Crystal & Space group & Method & Result \\
\hline
AlCu$_{3}$ & Pmmm & DFT-r2SCAN & bandwidth of hyperbolic dispersion 0.00 eV; average interband ε₂ between 800 and 2500 nm 19 \\
BaGeS$_{3}$ & C2/m & r²SCAN+rVV10 shifted to the HSE06 gap & refractive index extrapolated to infinite wavelength 2.27; ion-clamped dielectric constant 5.14; RI at 589 nm 2.37; zero-frequency electronic birefringence Δn(0) 0.141; birefringence Δn at 589 nm 0.162; ν$_{d}$ 17 \\
Sc$_{4}$GeAs$_{3}$ & Pm$\bar{3}$m & DFT-r2SCAN & electron occupation of the 3d subshell per scandium atom 1.8; normalized first moment of the occupied Sc 3d projected density of states about E$_{F}$ -1.88 eV; electron occupation of the 4s subshell per germanium atom 1.5; normalized first moment of the occupied Ge 4s projected density of states about E$_{F}$ -7.89 eV; electron occupation of the 4p subshell per germanium atom 3.2; normalized first moment of the occupied Ge 4p projected density of states about E$_{F}$ -1.40 eV \\
In$_{5}$BrCl$_{4}$ & I4/m & r²SCAN+rVV10 & mean atoms-in-molecules (AIM) charge on In 0.76 e; mean atoms-in-molecules (AIM) charge on Br -0.71 e; mean atoms-in-molecules (AIM) charge on Cl -0.77 e \\
Zn2MnSiO6 & P21 & r²SCAN+U & heat of formation -2.12 eV atom⁻¹ \\
scandium(III) selenide & P2$_{1}$/m & r²SCAN+rVV10 & m$_{h}$* (17° from a) 0.38 m₀; hole effective mass at 17 degrees from the direction perpendicular to the ab plane 1.3 m₀; b-axis hole mass m$_{h}$,b 1.5 m₀ \\
Ga$_{2}$AgSc$_{3}$ & P4/mmm & DFT-r2SCAN & unscreened Drude plasma frequency ħω_p 2.89 eV; smallest principal Drude plasma energy ħω_p 2.62 eV; lowest plasmon energy 13.29 eV; plasmonic quality factor −ε$_{1}$/ε$_{2}$ at 633 nm 0.11; absorptance averaged over the solar spectrum in the opaque limit 44 %; daylight transmittance of a 10 nm film 24 % \\
PtPd$_{12}$Fe$_{3}$ & P4/mmm & DFT-r2SCAN & D(E$_{F}$) 0.75 per eV per atom \\